Calculated properties

the 180° domain wall on (11-20) in wurtzite BN, the armchair inversion boundary, at -4% biaxial strain across the polar axis; r2SCAN+rVV10; mean B bond length in the bulk-like region of a domain: 1.524 angstrom; mean bond length of B at the wall: 1.514 angstrom; B mean bond length (moving domain wall, transition state): 1.511 angstrom